With r2SCAN+SOC, we obtain for a neutral Al-on-Sc antisite (next to 8 Sc and 4 Sn) in Sc6AlSn (P4/mmm) (32-atom cell, from the pure elements) (remark: doubtful: it includes the strain energy of another functional's geometry) an E_f of -0.30 eV.
With PBEsol+DMFT, we obtain for FeCo2Pt3Ni2 (P4mm) a largest lasting magnetic moment of any d shell in the paramagnetic regime of 2.437 μB and a maximum short-time (τ = 0) d-shell moment of 2.699 μB.
With r2SCAN, we obtain for AgSn2Bi (001) (P2_1/m) (d_slab = 11.1 Å) (remark: doubtful: it includes the strain energy of another functional's geometry) a surface energy σ of 0.34 J/m².
Calculations on a neutral Ca antisite on the Bi site in CaRuBi2O8 (P2/m) (24-atom supercell, referenced to the pure elements) with SOGGA yield an E_f of -2.76 eV.
With TPSSh, we obtain for a neutral O vacancy (next to 2 Hf and 1 Ir) in Hf2WIrO8 (Cmmm) (24-atom supercell) a calculated largest E_g near the Fermi energy of 1.048 eV, a calculated energy separation between the highest filled and lowest empty states of 1.048 eV, a net magnetic moment of the simulation cell (spin only) of 1.999 μB and a largest local spin magnetic moment μ_spin of 0.783 μB.
With HSE06, we obtain for a neutral S antisite on the Se site (site 2 of 2) in Ge6S3Se2Te (Cm) (36-atom supercell, referenced to the pure elements) (remark: doubtful: it includes the strain energy of another functional's geometry) an E_f of -0.05 eV.
Calculations on a neutral Ba vacancy in Ba4GeP (P4/mmm) (24-atom cell, from the pure elements) with WC (remark: doubtful: it includes the strain energy of another functional's geometry) yield an E_f of -0.03 eV.
Calculations on HfCoAs (100) (Pnma) (d_slab = 9.6 Å) with HSE06 yield a calculated electronic band gap of 0.00 eV.
With r2SCAN+SOC, we obtain for Mg8Bi (100) (I4/mmm) (d_slab = 9.7 Å) a vacuum work function of 3.58 eV.
Calculations on Ga2AlAs3 (R3) with DD-PBE0 yield a calculated largest E_g near the Fermi energy of 1.288 eV and a calculated energy separation between the highest filled and lowest empty states of 1.288 eV.
With r2SCAN+D3(BJ), we obtain for Hf2VSe3Te3 (Cm) a volume per atom of 26.6 Å³ per atom.
With r2SCAN+SOC, we obtain for neutral H in an interstitial position in MgZr2Mo (P4/mmm) (32-atom supercell) a DOS near E_F (about ±0.4 eV) of 0.833 states/eV per atom.